{"compound": "K2SCl4IBr", "space_group": "I4", "method": "DFT-PBEsol", "lowest zone-center optical phonon frequency (negative if imaginary) [cm^-1]": 19.47, "average electronic part of the relative permittivity": 4.492, "static refractive index n(0) averaged over directions": 2.119, "extraordinary minus ordinary refractive index": 0.287}
{"compound": "SeICl", "space_group": "P1", "method": "r2SCAN+D3(BJ)", "lowest zone-center optical phonon frequency (negative if imaginary) [cm^-1]": 32.60}
{"compound": "SnZnS3", "space_group": "R-3", "method": "r2SCAN+D3(BJ)", "lowest zone-center optical phonon frequency (negative if imaginary) [cm^-1]": 72.55}
{"compound": "CuLuO2", "space_group": "P63/mmc", "method": "optB88-vdW", "lowest zone-center optical phonon frequency (negative if imaginary) [cm^-1]": 37.78}